Calculated properties

CrMn3Ge [Cm] was studied in r2SCAN, where its electric field gradient (EFG) V$_{zz}$ at chromium nuclei equals -2.96 ×10²¹ V/m², its electric field gradient asymmetry η at the chromium nucleus equals 0.59, its size of the Cr NMR quadrupolar coupling C$_Q$ equals 10.7 MHz, its highest ν$_{NQR}$(Cr) equals 5.68 MHz, its electric field gradient (EFG) V$_{zz}$ at germanium nuclei equals 1.95 ×10²¹ V/m² and its electric field gradient asymmetry η at the germanium nucleus equals 0.03. VCr2 [Cmcm] was studied in r2SCAN, where its number of electrons in occupied 3d states per V atom equals 3.9, its normalized first moment of the occupied V 3d projected density of states about E$_F$ equals -1.56 eV, its number of electrons in occupied 3d states per Cr atom equals 5.1 and its normalized first moment of the occupied Cr 3d projected density of states about E$_F$ equals -1.82 eV. Ag$_3$Pd$_6$Mg [#11] was studied in r2SCAN, where its formation energy from the elements equals -0.21 eV per atom. Within r2SCAN+rVV10 shifted to the HSE06 gap, SnHgCl$_2$ [#166] is found to have a calculated optical absorption onset relative to E$_g$ of 0.60 eV, a direct absorption onset at α = 10 μm⁻¹ of 3.21 eV, a direct-transition absorption coefficient α(589 nm) of 0.00 per μm and a η$_{max}$ of an ideal 0.5 μm thick solar cell (direct transitions only) of 7.8 %. Within r2SCAN, PaAg$_2$LiS$_4$ [#10] is found to have a shortest Li–S distance of 2.54 Å, a shortest Pa–S distance of 2.57 Å and a shortest Ag–S distance of 2.60 Å. Within r2SCAN, KB$_3$H$_8$ [#11] is found to have an E$_{hull}$ of 55 meV per atom, a cohesive energy E$_c$ of 3.43 eV per atom and a ρ of 1.12 g/cc. TiZrMnSe$_4$ [#8] was studied in r2SCAN, where its formation energy from the elements equals -1.32 eV per atom. BeNa$_2$GeAs$_2$ [#156] was studied in r2SCAN, where its m$_h$* (ab plane) equals 1.5 m₀ and its hole eff. mass (c direction) equals 0.30 m₀. C18H28FeN14O2Se2 [P-1] was studied in r2SCAN+rVV10 shifted to the HSE06 gap, where its long-wavelength index of refraction equals 1.77, its ε$_∞$ equals 3.12, its RI at 589 nm equals 1.80, its long-wavelength Δn equals 0.217, its birefringence value (Δn) at λ = 589 nm equals 0.243 and its Abbe coefficient equals 27. Within r2SCAN, Zn$_2$Ir$_3$Sr [#191] is found to have an electric field gradient (EFG) V$_{zz}$ at strontium nuclei of -0.78 ×10²¹ V/m², an electric field gradient asymmetry η at the strontium nucleus of 0.00, a size of the Sr NMR quadrupolar coupling C$_Q$ of 5.72 MHz, a highest ν$_{NQR}$(Sr) of 0.953 MHz, an electric field gradient (EFG) V$_{zz}$ at zinc nuclei of -9.61 ×10²¹ V/m² and an electric field gradient asymmetry η at the zinc nucleus of 0.00. PaThSi$_2$O$_8$ [#119] was studied in HSE06, where its calculated bandgap equals 3.03 eV. Within r2SCAN, VBaTeO$_6$ [#163] is found to have a size of the O NMR quadrupolar coupling C$_Q$ of 5.27 MHz and a highest ν$_{NQR}$(O) of 1.56 MHz. UAlBa$_2$O$_6$ [#225] was studied in r2SCAN+U shifted to the HSE06 gap, where its long-wavelength index of refraction equals 2.02, its ε$_∞$ equals 4.06, its RI at 589 nm equals 2.05, its Abbe coefficient equals 39, its direct absorption onset at α = 1 μm⁻¹ equals 5.26 eV and its calculated optical absorption onset relative to E$_g$ equals 1.08 eV. Within r2SCAN, InFe$_2$Y$_2$ [#65] is found to have a bulk elastic modulus of 69 GPa. Within r2SCAN+rVV10, AlSeBr$_7$ [#7] is found to have an elastic constant C$_{46}$ of 2.6 GPa. Within r2SCAN, Ag$_2$IrLa$_8$ [#12] is found to have a Fermi-level DOS projected onto La 5d orbitals (per eV per La atom) of 0.96, a Fermi-level DOS projected onto La 4f orbitals (per eV per La atom) of 0.11, a Fermi-level DOS projected onto Ir 5d orbitals (per eV per Ir atom) of 0.33 and a Fermi-level DOS projected onto Ag 4d orbitals (per eV per Ag atom) of 0.047.